DFT results

r2SCAN predicts that ZnPtAs (F-43m) has a formation energy of -0.37 eV per atom.
PBEsol predicts that InAl4P5 (R3m) has a formation energy of -0.49 eV per atom.